| Compound | Space group | Case | Theory | DOS near EF (about ±0.4 eV) [states/eV per atom] | DOS spin polarization near EF [%] | Total magnetic moment per cell [μ_B] | Maximum spin magnetic moment on a single atom [μ_B] |
|---|---|---|---|---|---|---|---|
| InCoTiS3 | P21/m | Pt substituting for Ti, 1 in 6 | PBEsol | 0.570 | -2.59 | 1.447 | 0.692 |